DFT results

Nb$_{2}$O$_{2}$IBr$_{3}$ (P1) / HSE06+D3(BJ) / atomic volume 22.9 Å^3/atom
NbRuCu$_{2}$ (P4/mmm) / r2SCAN meta-GGA / atomic volume 13.6 Å^3/atom
CdHg$_{2}$Zn$_{2}$Se$_{5}$ (I-4m2) / r²SCAN+SOC / atomic volume 26.4 Å^3/atom
FeCo3Sn8 (P422) / r2SCAN meta-GGA (remark: doubtful: a missing or small moment may come from starting with too little spin, or none) / atomic volume 18.0 Å^3/atom
molybdenum dinitride (P6$_{3}$/mmc), P = 7.5 GPa / PET-OMat-S (machine-learned potential) / atomic volume 9.4 Å^3/atom
Ti$_{4}$V$_{2}$C$_{3}$ (P31m) / mBEEF / atomic volume 12.1 Å^3/atom
Ti$_{2}$WNi (Fm-3m), +0.5% strain applied along the [001] axis / MACE-MPA-0 (machine-learned potential) / atomic volume 14.7 Å^3/atom
BaPtSbGe$_{2}$ (Fmm2) / r2SCAN meta-GGA / atomic volume 23.7 Å^3/atom
Li$_{2}$ScTlS$_{2}$Se$_{2}$ (P1), -1.5% strain applied along the [010] axis / DFT (PBEsol) / atomic volume 24.4 Å^3/atom
Cu$_{2}$AlInSe$_{4}$ (I-4) / PET-OMAD-S (machine-learned potential) / atomic volume 22.7 Å^3/atom
Ba$_{2}$CaPbTe$_{4}$ (P2/m) / PET-OMat-S (machine-learned potential) / atomic volume 39.2 Å^3/atom
K$_{2}$MgH$_{3}$F (Immm), P = 1.5 GPa / r2SCAN meta-GGA / atomic volume 14.8 Å^3/atom